HSE predicts that N on O's site next to interstitial H in alpha-Al2O3 (R-3c) (charge -1, spin 1/2, about C1 symmetry, nucleus: H with 2 Al at 1.93 to 1.96 Å and 6 O at 2.02 to 2.04 Å, part of the defect and with the most spin) (remark: this charge is never the stable one) has an isotropic ¹H hyperfine coupling a of 1418 MHz, an axial ¹H hyperfine coupling b (A∥ = a + 2b) of 8.22 MHz, a net spin on the atom (in its Voronoi cell) of 0.662 electrons, a net s spin on the atom (in its PAW sphere) of 0.368 electrons and a net p spin on the atom (in its PAW sphere) of 0.001 electrons.
r²SCAN on HSE06 geometries predicts that a vacancy–hydrogen defect pair (v_Si–H_i) in alpha-quartz SiO2 (charge -2, spin 1/2, about C1 symmetry, nucleus: H with 1 O at 1.07 Å, part of the defect, 2.52 Å from the atom with the most spin) has an isotropic ¹H hyperfine coupling a of 0.29 MHz, an axial ¹H hyperfine coupling b (A∥ = a + 2b) of 4.51 MHz and a net spin on the atom (in its Voronoi cell) of 0.002 electrons.